Q: What does r²SCAN+rVV10 give for rubidium gold telluride (RbAuTe2) (P4/mbm, #127)?
A: The atomic volume is 35.0 Å3/atom.

Task: estimate the phonons alone in r²SCAN, at 300 K result for calcium nitride (Ca2N) (R-3m, #166).
Answer: electronic mean free path ℓ at room temperature calculated with r²SCAN 34.3 nm

Q: What does r²SCAN+rVV10 give for NaZr3Te3 (P63/m)?
A: The ρ is 5.57 g cm⁻³, the decomposition energy ΔE_d (compound minus competing phases) is 246 meV atom⁻¹, the atomization energy per atom is 4.57 eV/atom and the N(E_F) is 0.28 per eV per atom.

Q: What does HSE06 give for CdGeO3 perovskite?
A: The theoretical minimum vertical gap between the valence and conduction bands is 2.94 eV.

Task: estimate the r2SCAN result for strontium palladium hydride (Sr2PdH4) (Pnma, #62).
Answer: formation enthalpy -0.63 eV/atom

Q: What does HSE06 give for sodium mercury tin fluoride (Na3Hg6Sn4F23) (Cm, #8)?
A: The theoretical minimum vertical gap between the valence and conduction bands is 3.62 eV.

Q: What does HSE06 give for cesium sodium rhodium fluoride (Cs2NaRhF6) (Fm-3m, #225)?
A: The theoretical minimum vertical gap between the valence and conduction bands is 4.43 eV.

Task: estimate the r²SCAN+rVV10 result for mercury zinc oxide (HgZn3O4) (C2, #5).
Answer: ρ 7.46 g cm⁻³, decomposition energy ΔE_d (compound minus competing phases) 52 meV atom⁻¹ and atomization energy per atom 3.46 eV/atom

Q: What does PBEsol, Reuss's bound at 300 K give for LaBC5 (Amm2, #38)?
A: The bulk modulus in the Reuss approximation at room temperature calculated with the PBEsol functional is 136 GPa.

Q: What does HSE06 give for Rb2PbGeBr6 (Pc)?
A: The theoretical band-gap energy is 2.48 eV.

Q: What does r2SCAN give for ReTeS (F-43m)?
A: The theoretical minimum vertical gap between the valence and conduction bands is 0.78 eV.

Task: estimate the anisotropic Eliashberg theory in r²SCAN result for scandium molybdenum boride (ScMo2B6) (R-3m, #166).
Answer: Tc within anisotropic Migdal-Eliashberg theory at the r2SCAN level 0.0 K

Q: What does r²SCAN+rVV10 give for BiMgO(BO3) (Pnma)?
A: The atomic volume is 12.3 Å3/atom.

Q: What does HSE06 give for lithium bismuth telluride (LiBiTe2) (R-3m, #166)?
A: The atomic volume is 29.3 Å3/atom.

Q: What does r2SCAN give for gadolinium cobalt rhodium boride (GdCo2RhB2) (Cmmm, #65)?
A: The rigidity modulus is 121 GPa and the Young's modulus (Y) is 303 GPa.

Q: What does phonons alone in r²SCAN, at 300 K give for Li3PtH3 (P4/mmm)?
A: The electronic mean free path ℓ at room temperature calculated with r²SCAN is 37.8 nm.

Q: What does anisotropic Eliashberg theory in r²SCAN give for niobium platinum selenide (Nb2PtSe6) (C2/m, #12)?
A: The Tc within anisotropic Migdal-Eliashberg theory at the r2SCAN level is 2.1 K.

Q: What does PBEsol give for bismuth telluride (Bi2Te) (P-3m1, #164)?
A: The atomic volume is 33.9 Å3/atom.

Task: estimate the r2SCAN result for intermetallic BaIrSn3 (I4mm, #107).
Answer: electrical resistivity due to phonon scattering at room temperature in the direction of highest conductivity, calculated with r²SCAN 20.61 μΩ-cm, resistivity ratio of the least conductive to the most conductive direction at the r2SCAN level 1.54, r2SCAN electron-phonon resistivity at 77 K in the Ziman approximation 5.38 μΩ-cm, r2SCAN relative temperature coefficient of the electron-phonon resistivity, d(ln ρ)/dT, at room temperature 0.35 % per K, electron transport lifetime τ_tr at room temperature (Drude model, r2SCAN) 14.5 fs and ħω_p (r²SCAN) 3.55 eV

Q: What does HSE06 give for NaLiTeO4 (Pmc21)?
A: The theoretical band-gap energy is 3.64 eV.

Measurements on GeTe (R3m) find a formation enthalpy of -33.5 kJ/mol.
Task: estimate the r2SCAN result for cubic GeTe (Fm-3m).
Answer: formation enthalpy 0.00 eV/atom

Experiment gives CsF (Fm-3m) a static permittivity of 8.108 (300 K).
Q: What does r2SCAN give for B1 CsF?
A: The static dielectric constant ε_0 is 8.4.

Q: What does r²SCAN+rVV10 give for PbGeClF3 (P3m1, #156)?
A: The formation enthalpy is -2.09 eV/atom.

Task: estimate the r²SCAN+rVV10 result for Ag4BrF2 (P4/mmm, #123).
Answer: formation enthalpy -0.63 eV/atom

Task: estimate the PBE result for NaLiYbIn4 (P-6m2).
Answer: atomic volume 25.3 Å3/atom

Task: estimate the r2SCAN result for CaLa3P2Te2 (R-3m).
Answer: magnetic moment 0.00 μB/atom

In the lab, Ga2O3 (C2/m) shows a refractive index of 1.95 (β, at 589 nm).
Q: What does r²SCAN, of the electrons alone, at long wavelengths give for monoclinic Ga2O3?
A: The refractive index anisotropy (Δn) is 0.032 and the refractive index is 1.940.

Q: What does PBEsol give for intermetallic YAuZn (Pnma, #62)?
A: The formation enthalpy is -0.71 eV/atom.

Task: estimate the r²SCAN+D4 result for SiHBr (P21/m).
Answer: formation enthalpy -0.32 eV/atom

Q: What does r2SCAN give for LaGeTaO6 (P312, #149)?
A: The atomic volume is 13.2 Å3/atom.

Q: What does r2SCAN give for SrPd3Zn2 (P-3m1)?
A: The atomic volume is 18.9 Å3/atom.

Task: estimate the r2SCAN result for Pd2TeSe6 (R-3, #148) (wavelength: 633, thickness: 10).
Answer: b* 4, chroma C* 5, flat-surface solar absorptance 23 %, visible light transmittance of a film 10 nm thick 17 %, width of the hyperbolic energy window 0.00 eV and absolute reflectance anisotropy between polarizations at 633 nm 4 points